At the r2SCAN+rVV10 level, a (100)-oriented surface of CuAu-type In0.5Ga0.5As shows a γ_surf of 0.75 J/m^2.
According to r2SCAN meta-GGA, tetragonal Fe4Pt (I4/m, #87) has a maximum atomic magnetic moment μ_max of 2.96 μB, a magnetization of 2.20 T, an absolute DOS spin polarization at E_F of 54 % and an E(lowest non-FM order) − E(FM) of 128 meV per magnetic atom.
At the r2SCAN meta-GGA level, ZnRuO4 (P21/c) shows a total magnetic moment per atom of 0.00 μB per atom.
According to r2SCANh, rhombohedral Ga12Al4P15N (R3m, #160) has a calculated E_gap with SO coupling of 1.97 eV, a density of 3.78 g/cc and an E_compound − E_competing phases of 80 meV per atom.
At the r2SCAN+U level, orthorhombic Mn16O31F (Fmm2, #42) shows a mean atomic volume of 9.4 Å^3/atom.
According to r2SCAN+U, the (10-2) surface of Cr3(PO4)2 (P21/c) has a γ_surf of 0.74 J/m^2.
At the r2SCAN meta-GGA level, a (101)-oriented surface of orthorhombic CaHo2ZrN4 (Fmm2, #42) shows a γ_surf of 1.11 J/m^2.
According to G0W0 from r2SCAN, Ni2GeO4 (Fd-3m) (start: r²SCAN) has a r2SCAN+G0W0 band gap of 3.65 eV, a minimum spin-conserving direct band gap (r2SCAN+G0W0) of 3.65 eV, a splitting between majority- and minority-spin conduction band minima in r²SCAN-based G0W0 of 0.00 eV and an exchange splitting of the valence band maximum from G₀W₀ on top of r²SCAN of 0.00 eV.
At the r2SCAN meta-GGA level, a (102)-oriented surface of tetragonal CdGa2SiN4 (I-42m, #121) shows an IP of 5.54 eV.
At the r2SCAN meta-GGA level, Na2Ge3P3 (C2/m) shows a mean atomic volume of 22.5 Å^3/atom.
According to r2SCAN meta-GGA, orthorhombic RbAg3Ge2 (Pmmn, #59) has a total magnetic moment per atom of 0.00 μB per atom.
According to r2SCAN meta-GGA, orthorhombic NaLi2BO3 (Pmmn, #59) has a bulk modulus of 58 GPa.